Computed values

In-Ga-O in the amorphous phase (In:Ga at. ratio 3:1), O atom (bonded to 3 In; 2.71 Å from the defect) at an O vacancy (charge 0; the missing O was bonded to 4 In; nearest metals In at 1.9 Å, In at 2.1 Å, In at 2.3 Å, In at 3.0 Å and Ga at 3.2 Å); LAK on r²SCAN geometries (remark: such values missed their lab check; a learned potential made the glass; it may ionize in a larger cell); ¹⁷O quadrupolar coupling constant C_Q 4.36 MHz
gaseous AsH(iPr), name: hydrido(isopropyl)arsenic; PBE0-D3(BJ)//ωB97X-D3(BJ) (remark: not checked against measurements); vertical ionization potential 8.39 eV; adiabatic IP (cation undergoes rearrangement) 7.73 eV; vertical electron affinity EA_v 0.88 eV; electron affinity (adiabatic) 0.97 eV; vertical detachment energy (VDE) of the anion 0.96 eV
AlN, point defect Fe_Al, charge +1, 4 unpaired electrons, no free-carrier scattering, 1e20 defects/cm³, averaged over directions; HSE06 (partly with r²SCAN force constants) + T-matrix and Boltzmann transport (remark: the same calculation in r2SCAN missed its lab check on dopants that give free carriers; the defect's scattering is probably a little low; leaves out scattering by the defect's spin or reorientation); lattice thermal conductivity κL at 200 K 244 W m-1 K-1; lattice thermal conductivity κL at 400 K 123 W m-1 K-1; lattice thermal conductivity κL at 600 K 86.3 W m-1 K-1
thermal ALD of Al3Sc on Al/Sc-terminated Al3Sc(111) from ScI3, then Al(CH3)3, doses: 10 Pa for 2 s then 100 Pa for 10 s, with 5 s purges; a mean-field microkinetic model on r²SCAN+rVV10//rev-vdW-DF2 (worse than guessing on published processes) (remark: this model missed its lab check; saturation is unsure, as dense layers rebuild the surface; no growth of Al3Sc, with solid C favoured; that may be false, as this functional puts deposition too far uphill; the co-reactant alone keeps depositing its own metal); net areal density of Al atoms added per cycle at 300 °C 0.73 atoms/nm²; net areal density of Sc atoms added per cycle at 300 °C 0.00 atoms/nm²
B/P co-doped amorphous silica (3 B and 2 P per 14 Si, Si28B6P4O75 supercell), one NH3 molecule, at one cell's bottleneck, in a ring of 8 Si, 1 B, 2 P and 11 O atoms, centred 2.25 Å from the nearest atom of the undisturbed glass, closest contact H to O 2.10 Å; transition-state theory on r²SCAN+rVV10 (remark: not checked against measurements; the glass is a bond-switching model; may hold only below about 10^-1 Pa; the barrier is only a lower bound for its path; a lower path may be missing; uncertain by an order of magnitude or more; a real film may be far more permeable); common logarithm of that cell's permeation coefficient in mol/(m s Pa) for a dilute gas at 25 °C -17.3
reaction ReOF2(g) → ReF2(g) + O(g); r²SCAN-D4//ωB97X-D3(BJ) (remark: not checked against measurements); bond dissociation energy at 0 K 7.08 eV
Ga2O3 with an amorphous structure, O atom (bonded to 3 Ga; 3.57 Å from the defect) at interstitial H (charge -1; as a hydroxyl; nearest metals Ga at 2.0 Å, Ga at 2.5 Å, Ga at 2.5 Å, Ga at 3.1 Å and Ga at 3.7 Å); HSE06 on r²SCAN geometries (remark: such values missed their lab check; a learned potential made the glass; metals trap two of the electrons, and in HSE06 such forms are almost never as stable as charge +1); ¹⁷O quadrupolar coupling constant C_Q 4.55 MHz
In2O3:Hf (Ia-3, [Hf] = 9.5×10²⁰ cm⁻³, 3.12% of In sites), periodic array of neutral dopants, site beside 6 O, at the undoped r2SCAN lattice, site symmetry 2, no spin-orbit coupling; LAK on r²SCAN geometries (remark: not checked against measurements; another form is close in energy, and other methods may prefer it); rigid-band EF − E_CBM of the pure host at equal electron concentration 1.172 eV; density of states at the Fermi energy for a rigid-band model of the pristine host with equal electron density 1.6e+21 per eV per cm³